Calculated properties

Calculations on the elementary step CHNH* + * → CH* + NH* on Rh(111) with RPBE//rev-vdW-DF2 yield an intrinsic activation energy of the surface step, from the adsorbed reactant of 1.09 eV.